[r2SCAN meta-GGA] GeRb2Se4Zn (I-42m), -2% biaxial strain parallel to (100): average volume per atom = 28 Å³ per atom
[MS1] GeO6Sc2Zn (R-3): electron effective mass = 0.53 mₑ
[MACE-MPA-0 (machine-learned potential)] AsF6InV (P3), constrained to the VInSbF6 lattice: frequency of the lowest Γ-point optical mode (negative values denote imaginary frequencies) = 45.72 cm^-1
[DFT (PBEsol)] Mg2CdZnO4 (Amm2): average volume per atom = 13 Å³ per atom
[PET-OMat-S (machine-learned potential)] GeInRu3Si (I4/mmm): frequency of the lowest Γ-point optical mode (negative values denote imaginary frequencies) = -41.63 cm^-1
[vdW-DF3-opt2] H2La2SSe (P-3m1): bulk elastic modulus = 79 GPa
[r2SCAN meta-GGA] AlInSb2 (P-4m2): ρ = 4.974 g cm⁻³, mean nearest-neighbour (NN) spacing = 2.724 angstrom, In–neighbour distance averaged over the 4 closest atoms = 2.818 angstrom, Al–neighbour distance averaged over the 4 closest atoms = 2.693 angstrom
[rVV10] AsSeCl (C2/m), at 2 GPa (remark: without LO-TO splitting): highest-frequency Γ mode without LO–TO splitting = 263 cm^-1